| Crystal | Space group | Functional | Formation energy [eV atom⁻¹] |
|---|---|---|---|
| TiMo3N4 | P-6m2 | PBEsol | -0.88 |
| Ni2AuGa | Cmmm | r2SCAN | -0.13 |
| Hf3InB | Pm-3m | PET-MAD-S 1.6 (machine-learned potential) | -0.41 |
| Cs2Sr2BiAs | P4mm | PBEsol+D3(BJ) | -0.79 |